Simulation summary

Within ωB97M-V//r2SCAN+rVV10, the NH3 adsorption complex on OH-covered amorphous Ta2O5, with 4.7 OH groups/nm² (coverage 0.79 × 10¹⁴ cm⁻², molecular state) (remark: not checked against measurements; one small patch, and a learned potential made the glass; the surface is metastable, as it has a lower form) is found to have an energy of adsorption, negative when adsorption is favorable of -1.13 eV.
N2O adsorbate on the clean (110) face of rutile-structured SnO2 (coverage 0.78 × 10¹⁴ cm⁻², molecular state) was studied in HSE06-D3//r2SCAN+rVV10 (remark: depends on the slab's thickness), where its energy of adsorption, negative when adsorption is favorable equals -0.59 eV.
Within optB88-vdW//rev-vdW-DF2, SiBr4 adsorbate on the silicon-terminated (111) face of TiSi2 in the C54 structure (remark: the same calculation in rev-vdW-DF2 missed its lab check) is found to have an E_ad (negative = bound) of -0.60 eV and a formation energy (gas-phase references: HBr, SiH4, H2) of -3.69 eV.
Si(OEt)4 adsorbed on bare Si(100), with buckled dimers (p(2×2)) (coverage 0.85 × 10¹⁴ cm⁻², molecular state) was studied in RPBE-D3//r2SCAN+rVV10 (remark: the same calculation in r2SCAN+rVV10 missed its lab check; at best metastable, as a reacted form is lower in r2SCAN+rVV10), where its energy of adsorption, negative when adsorption is favorable equals -1.25 eV.